Compound; Space group; Method; Remark; Bulk over shear modulus; Longitudinal sound speed [km/s]; Transverse sound speed [km/s]; Mean sound speed [km/s]; Debye temperature [K]; Minimum lattice thermal conductivity [W/(m K)]
MnCo3; Immm; DFT-r2SCAN; metallic, and in good metals electrons carry most of the heat; 1.65; 6.26; 3.63; 4.02; 530; 1.5